{"formula": "Zn and Hf co-doped wurtzite AlN (8.33% and 8.33% of cation sites, respectively)", "case": "Al40Zn4Hf4N48 SQS (one configuration), (0001) film strained biaxially by +2%, homogeneous +P to -P or reverse switching through the layered hexagonal structure", "xc": "LDA", "remark": "the same calculation in r2SCAN+rVV10 missed its lab check; real films switch at far lower fields", "forward intrinsic coercive field (maximum-slope estimate from the switching path) [MV/cm]": 20.5, "intrinsic switching field from the maximum slope of the energy path, backward [MV/cm]": 20.8}
{"formula": "wurtzite ZnO with Ca on 25% of the cation sites", "case": "(0001) film at +2% biaxial strain, one quasi-random Zn36Ca12O48 cell, uniform polarization reversal through the layered hexagonal structure", "xc": "LDA", "remark": "the same calculation in r2SCAN+rVV10 missed its lab check; real films switch at far lower fields", "forward intrinsic coercive field (maximum-slope estimate from the switching path) [MV/cm]": 15.1, "intrinsic switching field from the maximum slope of the energy path, backward [MV/cm]": 14.6}
{"formula": "O-deficient orthorhombic Pca2_1 Hf0.5Zr0.5O2 with uncompensated vacancies on 1.56% of the O sites", "case": "(111) film with εxx = εyy = -2% in the film plane, one Hf16Zr16O63 SQS supercell, homogeneous reversal via space group Pbcm, O atoms traversing the cation planes", "xc": "r²SCAN", "remark": "the same calculation in r2SCAN+rVV10 missed its lab check; real films switch at far lower fields", "forward intrinsic coercive field (maximum-slope estimate from the switching path) [MV/cm]": 16.4, "intrinsic switching field from the maximum slope of the energy path, backward [MV/cm]": 15.9}
{"formula": "Zn and Zr co-doped wurtzite AlN (16.7% and 16.7% of cation sites, respectively)", "case": "Al32Zn8Zr8N48 SQS (one configuration), (0001) film strained biaxially by +2%, homogeneous +P to -P or reverse switching through the layered hexagonal structure", "xc": "LDA", "remark": "the same calculation in r2SCAN+rVV10 missed its lab check; real films switch at far lower fields", "forward intrinsic coercive field (maximum-slope estimate from the switching path) [MV/cm]": 17.7, "intrinsic switching field from the maximum slope of the energy path, backward [MV/cm]": 17.2}
{"formula": "polar orthorhombic (Pca21) HfO2 with La on 6.25% of the cation sites and compensating vacancies on 1.56% of the O sites", "case": "(001) film at +2% biaxial strain, one quasi-random Hf30La2O63 cell, uniform polarization reversal with oxygen crossing the cation planes, through Pbcm", "xc": "r2SCAN+rVV10", "remark": "this method missed its lab check; real films switch at far lower fields", "forward intrinsic coercive field (maximum-slope estimate from the switching path) [MV/cm]": 16.8, "intrinsic switching field from the maximum slope of the energy path, backward [MV/cm]": 16.6}
{"formula": "Ce-doped polar orthorhombic HfO2 (Pca2₁) with Ce on 12.5% of cation sites", "case": "film orientation (111), biaxial strain 0%, one Hf28Ce4O64 SQS, switching path: uniform, via tetragonal", "xc": "GGA-PBEsol", "remark": "the same calculation in r2SCAN+rVV10 missed its lab check; real films switch at far lower fields", "forward intrinsic coercive field (maximum-slope estimate from the switching path) [MV/cm]": 13.8, "intrinsic switching field from the maximum slope of the energy path, backward [MV/cm]": 13.1}
{"formula": "polar orthorhombic (Pca21) HfO2 with Mg on 6.25% of the cation sites and Nb on 12.5% of the cation sites", "case": "stress-free, one quasi-random Hf26Nb4Mg2O64 cell, uniform polarization reversal through the tetragonal structure", "xc": "GGA-PBEsol", "remark": "the same calculation in r2SCAN+rVV10 missed its lab check; the tetragonal structure is distorted; real films switch at far lower fields", "forward intrinsic coercive field (maximum-slope estimate from the switching path) [MV/cm]": 12.1, "intrinsic switching field from the maximum slope of the energy path, backward [MV/cm]": 13.5}
{"formula": "wurtzite GaN with Ca on 16.7% of the cation sites and Hf on 16.7% of the cation sites", "case": "(0001) film at +2% biaxial strain, one quasi-random Ga32Ca8Hf8N48 cell, uniform polarization reversal through the layered hexagonal structure", "xc": "r²SCAN", "remark": "the same calculation in r2SCAN+rVV10 missed its lab check; real films switch at far lower fields", "forward intrinsic coercive field (maximum-slope estimate from the switching path) [MV/cm]": 21.9, "intrinsic switching field from the maximum slope of the energy path, backward [MV/cm]": 21.9}
{"formula": "Y/Ta co-substituted Pca2₁ Hf0.5Zr0.5O2 (Y on 6.25% of cation sites, Ta on 6.25% of cation sites)", "case": "film orientation (001), biaxial strain -2%, one Hf14Zr14Y2Ta2O64 SQS, switching path: uniform, via tetragonal", "xc": "LDA", "remark": "the same calculation in r2SCAN+rVV10 missed its lab check; real films switch at far lower fields", "forward intrinsic coercive field (maximum-slope estimate from the switching path) [MV/cm]": 12.2, "intrinsic switching field from the maximum slope of the energy path, backward [MV/cm]": 12.4}
{"formula": "polar orthorhombic (Pca21) HfO2 with Ba on 6.25% of the cation sites and compensating vacancies on 3.12% of the O sites", "case": "(001) film at -2% biaxial strain, one quasi-random Hf30Ba2O62 cell, uniform polarization reversal with oxygen crossing the cation planes, through Pbcm", "xc": "r²SCAN", "remark": "the same calculation in r2SCAN+rVV10 missed its lab check; real films switch at far lower fields", "forward intrinsic coercive field (maximum-slope estimate from the switching path) [MV/cm]": 20.5, "intrinsic switching field from the maximum slope of the energy path, backward [MV/cm]": 17.3}